DFT results

| formula | symmetry | system | theory | mean outward NN displacement Δr around the defect [Å] | maximum displacement of a host atom from its unrelaxed position [Å] |
|---|---|---|---|---|---|
| anti-K2NiF4-type Ca₄Sb₂O | - | neutral vacancy on the oxygen sublattice (VO), calculated in a cell of 35 atoms | r2SCAN | 0.058 | 0.133 |
| cubic perovskite barium hafnium sulfide | - | neutral vacancy on the sulfur sublattice (VS), calculated in a cell of 40 atoms | PBE | 0.131 | 0.258 |
| WMoGeSi3 | P4mm | neutral W-on-Mo antisite, 24-atom cell | PBEsol | 0.003 | 0.005 |
| lithium oxybromide antiperovskite | - | neutral vacancy on the oxygen sublattice (VO), calculated in a cell of 40 atoms | PBEsol | 0.090 | 0.090 |